At the r²SCAN level, Sr₂ScRuO₆ in No. 225 (remark: not the ground state) shows a cell volume per atom of 12.8 Å³/atom.
According to vdW-DF2, Sr2Sc2O5 in P4/mmm (-1% uniaxial strain along [100]) has a cell volume per atom of 15.4 Å³/atom.
According to GGA-PBEsol, ZrRh4Ga3 in R-3m has a cell volume per atom of 14.4 Å³/atom.
According to PET-OMat-S (machine-learned potential), Sc₃Pt₂In in No. 123 has a cell volume per atom of 19.7 Å³/atom.